Crystal & Space group & Case & Method & Remark & DOS within ~0.4 eV of E$_F$ [states/eV per atom] & Near-E$_F$ spin polarization [%] & Largest atomic spin magnetic moment [Bohr magnetons] \\
\hline
MgMnSe$_2$ & P4/mmm & at a pressure of 10 GPa & MS-B86bl & not the ground state & 0.142 & 6.40 & 4.375 \\